Computed values

corundum (alumina), Zn_{Al}-Cl_{O} associate, charge +1, spin 1/2, about C1 symmetry, nucleus: Al with 6 O at 1.85 to 1.96 Å, 1.96 Å from the atom with the most spin
functional: HSE06
remark: the isotropic part lacks core polarization
principal ²⁷Al hyperfine value (smallest in size): -13.0 MHz
principal ²⁷Al hyperfine value (middle in size): -15.7 MHz
principal ²⁷Al hyperfine value (largest in size): -15.8 MHz

AlN (aluminum nitride), Hg_{Al} center, charge +1, spin 1, about Cs symmetry, nucleus: Al with 4 N at 1.88 to 1.90 Å, 1.9 Å from the atom with the most spin, mean of 2 alike
functional: HSE06
remark: the isotropic part lacks core polarization
principal ²⁷Al hyperfine value (smallest in size): -9.23 MHz
principal ²⁷Al hyperfine value (middle in size): -10.3 MHz
principal ²⁷Al hyperfine value (largest in size): -10.3 MHz